Task: estimate the r2SCAN+rVV10 result for a Cu substitutional on Pd (CuPd) in Nb₂MnPd in P4/mmm, #123 (1 in 8).
Answer: density of states N(E) averaged over approximately E_F ± 0.4 eV 0.726 states/eV per atom

Task: estimate the r²SCAN result for a Cu substitutional on Si (CuSi) in TaSi₂ in P3₂12, #153 (1 in 18).
Answer: density of states N(E) averaged over approximately E_F ± 0.4 eV 0.256 states/eV per atom

Q: What does SOGGA give for Sr₂RuPt₃Ge₄ in P4̄m2, #115?
A: The density of states N(E) averaged over approximately E_F ± 0.4 eV is 0.435 states/eV per atom.

Q: What does HISS give for a Si substitutional on Al (SiAl) (site 2 of 3) in La₂PtPd₃Al₄ in P4̄m2, #115 (1 in 16)?
A: The density of states N(E) averaged over approximately E_F ± 0.4 eV is 0.548 states/eV per atom.

Q: What does optB88-vdW give for Si substituting for In in rock-salt InP in Fm-3m (1 in 16)?
A: The density of states N(E) averaged over approximately E_F ± 0.4 eV is 0.498 states/eV per atom.

Task: estimate the vdW-DF result for CaIrGa₄ in Pmma, #51.
Answer: density of states N(E) averaged over approximately E_F ± 0.4 eV 0.254 states/eV per atom

Q: What does r²SCAN give for CaCuO₂ in Cmcm, #63 (remark: doubtful: the k-points may have missed a band edge, or a crossing of bands)?
A: The density of states N(E) averaged over approximately E_F ± 0.4 eV is 0.173 states/eV per atom.

Q: What does GGA-PBEsol give for a neutral As antisite on the Sc site (AsSc) (next to 3 As and 3 S) in Sc₆SbAs₃S₂ in P1̄, #2 (36-atom cell)?
A: The density of states N(E) averaged over approximately E_F ± 0.4 eV is 0.328 states/eV per atom.

Task: estimate the SCAN+rVV10 result for a neutral Mg antisite on the Sr site (MgSr) (next to 8 Mg, 5 Sr and 1 Y) in Sr₃Mg₄Y in P4/mmm, #123 (32-atom cell).
Answer: density of states N(E) averaged over approximately E_F ± 0.4 eV 0.883 states/eV per atom

Task: estimate the r²SCAN result for Cu₅AuSn₂ in Amm2, #38.
Answer: density of states N(E) averaged over approximately E_F ± 0.4 eV 0.258 states/eV per atom

Q: What does GGA-PBEsol give for a neutral vacancy on the La sublattice (VLa) in MgLa₂Pd₂ in P4/mbm, #127 (30-atom cell)?
A: The density of states N(E) averaged over approximately E_F ± 0.4 eV is 0.662 states/eV per atom.

Task: estimate the AM05 result for RuPt₂ in I4/mmm, #139.
Answer: density of states N(E) averaged over approximately E_F ± 0.4 eV 1.364 states/eV per atom

Task: estimate the MGGAC result for a neutral vacancy on the Cu sublattice (VCu) (site 3 of 3) in Ba₂Cu₄GeSb₃ in P4̄m2, #115 (30-atom cell).
Answer: density of states N(E) averaged over approximately E_F ± 0.4 eV 0.366 states/eV per atom

Q: What does BEEF-vdW give for Mg₃Sc₉O₂ in P3̄m1, #164?
A: The density of states N(E) averaged over approximately E_F ± 0.4 eV is 1.013 states/eV per atom.

Q: What does TM give for a neutral vacancy on the Mo sublattice (VMo) in Nb₂MoCN₂ in P3m1, #156 (24-atom cell)?
A: The density of states N(E) averaged over approximately E_F ± 0.4 eV is 0.388 states/eV per atom.

Q: What does optB88-vdW give for W substituting for Mo in MoAl5 in R-3c (1 in 8)?
A: The density of states N(E) averaged over approximately E_F ± 0.4 eV is 0.255 states/eV per atom.

Q: What does HSE06 give for ZrNiGe in Pnma?
A: The density of states N(E) averaged over approximately E_F ± 0.4 eV is 0.237 states/eV per atom.

Q: What does GGA-PBEsol give for Sr₅Ga₂ in C2/c, #15?
A: The density of states N(E) averaged over approximately E_F ± 0.4 eV is 1.064 states/eV per atom, the arithmetic mean of the Voigt and Reuss shear moduli is 8.88 GPa, the E_Hill is 23.11 GPa, the ν_H is 0.302, the speed of sound (longitudinal, polycrystalline) is 2.975 km/s and the v_t (polycrystal) is 1.584 km/s.

Task: estimate the r2SCAN-L result for a Hg substitutional on Au (HgAu) (site 4 of 7) in Au₁₃Cu₃ in Amm2, #38 (1 in 26).
Answer: density of states N(E) averaged over approximately E_F ± 0.4 eV 0.274 states/eV per atom

Q: What does HISS give for a neutral Hf antisite on the Ca site (HfCa) (site 1 of 2) in Ca₂HfZrSb₄ in P2/m, #10 (32-atom cell)?
A: The density of states N(E) averaged over approximately E_F ± 0.4 eV is 0.217 states/eV per atom.

Q: What does r2SCAN+D3(BJ)-ATM give for O substituting for B in AlB2-type ScB2 in P6/mmm (1 in 16)?
A: The density of states N(E) averaged over approximately E_F ± 0.4 eV is 0.247 states/eV per atom.

Task: estimate the GGA-PBEsol result for a Pt substitutional on Ir (PtIr) in IrCoGe₄ in P4/mmm, #123 (1 in 4).
Answer: density of states N(E) averaged over approximately E_F ± 0.4 eV 0.387 states/eV per atom

Task: estimate the HSE06 result for a neutral interstitial O atom (Oᵢ) in Sc₆AsP₂Sb₃ in C2/m, #12 (36-atom cell).
Answer: density of states N(E) averaged over approximately E_F ± 0.4 eV 0.166 states/eV per atom

Q: What does LDA give for Pb substituting for Ag (10-fold site) in CaAg6Ga4 in P-6m2 (1 in 18)?
A: The density of states N(E) averaged over approximately E_F ± 0.4 eV is 0.336 states/eV per atom.